vdW-DF-C09 run on cubic WMnNiAl in F-43m finished: volume = 12.6 Å³/atom
r2SCAN run on monoclinic Mg2Cd4TeSSe4 in C2/m, biaxial ε∥ = -2.25%, (001) plane finished: volume = 22.0 Å³/atom